{"compound": "LaCrSbO6", "space_group": "C2", "system": "element: Sb", "method": "r²SCAN+U", "principal EFG component V_zz at Sb [10²¹ V/m²]": 8.88, "Sb quadrupolar asymmetry parameter η_Q": 0.20, "C_Q(¹²¹Sb) [MHz]": 116.5, "max ν_NQR(¹²¹Sb) [MHz]": 34.7}